The 197Au Mössbauer parameters of AuZn15 in P-6m2, no. 187 was studied in r2SCAN meta-GGA, where its nuclear quadrupole splitting of Au equals 0.34 mm/s, its principal EFG component V_zz at the Au site equals 3.25 ×10²¹ V/m² and its EFG asymmetry parameter η at the Au site equals 0.00.
HfMn4Ta in P-3m1, no. 164 was studied in r2SCAN + SOC, where its μ_orb of Hf (spins ∥ [0.50 1 −0.40]) equals -0.014 μB, its μ_orb of Ta (spins ∥ [0.50 1 −0.40]) equals 0.010 μB, its μ_orb of Hf (spins ∥ [0.50 1 0.73]) equals -0.007 μB and its μ_orb of Ta (spins ∥ [0.50 1 0.73]) equals 0.005 μB.